Calculations on P-doped Σ7 (321)[$\bar{1}$11] symmetric tilt grain boundary in fcc Cu (areal solute density 1/0.96 nm⁻²) with r2SCAN (remark: not checked against measurements) yield an energy change on moving the solute from a substitutional site in bulk Cu to its most stable site on either fracture surface of -1.52 eV.